Simulation summary

bond-breaking step CH$_{3}$OH* → CH$_{3}$O* + H* on chlorine-precovered molybdenum (110), 8.9 Cl nm⁻², 1.12 nm² cell by rev-vdW-DF2 (remark: this method missed its lab check on clean surfaces' barriers) → E$_{a}$ from the adsorbed reactant 0.74 eV, TS energy vs. gas-phase reactant 0.54 eV
the reaction HCHO* → CH2* + O* on Rh(111) precovered with 1.9 (EtCp) per nm², 1.57 nm² cell by optB88-vdW//rev-vdW-DF2 (remark: the same calculation in rev-vdW-DF2 missed its lab check on clean surfaces' barriers) → E$_{a}$ from the adsorbed reactant 1.02 eV, reverse barrier referenced to the products adsorbed separately 1.10 eV
reaction RuCp2* → Ru(cyclo[CCHCHCHCH])(Cp)* + H* on Ru(10-15) precovered with 8.9 CO per nm², 1.69 nm² cell by r2SCAN+rVV10//rev-vdW-DF2 (remark: the same calculation in rev-vdW-DF2 missed its lab check on clean surfaces' barriers; an adsorbate's ring lies on the surface, and has nearly left its metal) → E$_{a}$ from the adsorbed reactant 1.05 eV
Ir(acac)(CO)$_{2}$(a) → Ir(CO)$_{2}$(a) + acac(a) on O-covered Ir(211), 7.7 O per nm², 1.82 nm² cell, acac: acetylacetonate by r2SCAN+rVV10//rev-vdW-DF2 (remark: the same calculation in rev-vdW-DF2 missed its lab check on clean surfaces' barriers; an adsorbed state may be short-lived; it may split as it lands) → E$_{a}$ from the adsorbed reactant 0.85 eV
reaction NiCp(NO)* → Ni(Cp)* + NO* on Al/Ni-terminated NiAl(110) precovered with 2.1 CH3CH(CH2)CH3 per nm², 0.94 nm² cell by r2SCAN+rVV10//rev-vdW-DF2 (remark: the same calculation in rev-vdW-DF2 missed its lab check on clean surfaces' barriers) → E$_{a}$ from the adsorbed reactant 0.92 eV, TS energy vs. gas-phase reactant -1.91 eV, E$_{TS}$(covered) − E$_{TS}$(clean), both relative to the gas phase -0.04 eV
reaction CN* → C* + N* on Al/Cu-terminated θ-CuAl2(101) by r2SCAN+rVV10//rev-vdW-DF2 (remark: the same calculation in rev-vdW-DF2 missed its lab check; the saddle has no imaginary mode on a rigid slab; the surface itself rearranges) → E$_{a}$ from the adsorbed reactant 1.76 eV